First-principles data

Sr2ZnSbP [P21/m], P vacancy by r²SCAN+rVV10 with HSE06 band edges (remark: further charges may be stable) -> transition level above valence band (+1/0) 0.96 eV, transition level below conduction band (+1/0) 0.03 eV
ordered Mg0.5Zn0.5Se [R3m], point defect Va_Se, site 3a at 0 0 0.13 by HSE06 -> transition level above valence band (+2/0) 1.83 eV, transition level below conduction band (+2/0) 0.93 eV